First-principles data

Pd7Sn3 (C2/m)
functional: r2SCAN
average interband ε₂ between 800 and 2500 nm: 33